{"formula": "Ga6Te5Se", "sg": "P-62m", "case": "(11-24) surface", "xc": "r2SCAN+rVV10", "surface energy [J/m²]": 0.54}
{"formula": "Fe2W2MoO12", "sg": "Pbcn", "xc": "r2SCAN+U", "net moment [μB per atom]": 0.00}
{"formula": "SrLaAlTiO6", "sg": "F-43m", "xc": "DFT-r2SCAN", "electronic permittivity by r2SCAN": 4.78}
{"formula": "KYO2(10-14) surface", "sg": "R-3m", "xc": "DFT-r2SCAN", "surface energy [J/m²]": 0.68}
{"formula": "Tm6Ni13Zn3", "sg": "C2/m", "case": "ISPIN = 1", "xc": "DFT-r2SCAN", "energy of formation [eV per atom]": -0.37}
{"formula": "Sn7Nb4O24", "sg": "P2/m", "case": "(010) surface", "xc": "DFT-r2SCAN", "surface energy [J/m²]": 1.06}
{"formula": "Li23Zr12N23", "sg": "R3", "xc": "DFT-HSE06", "theoretical band gap with spin-orbit coupling [eV]": 1.87}
{"formula": "MgNiGeO4", "sg": "Imma", "xc": "DFT-r2SCAN", "volume [Å³ per atom]": 10.0}
{"formula": "CsSc4As2Te3", "sg": "P-6m2", "xc": "DFT-r2SCAN", "surface energy of the lowest termination of the easiest face [J/m²]": 0.37}
{"formula": "SnWO4", "sg": "P213", "case": "(110) surface", "xc": "DFT-r2SCAN", "surface energy [J/m²]": 0.28}
{"formula": "MnV2O7", "sg": "Pa-3", "xc": "r2SCAN+U", "largest atomic moment [μB]": 2.46, "magnetisation [T]": 0.00, "lead of parallel spins over the best other order [meV per magnetic atom]": -10}
{"formula": "CsNi12CuZn9Sb2", "sg": "P4/mmm", "xc": "DFT-r2SCAN", "energy of formation [eV per atom]": -0.23}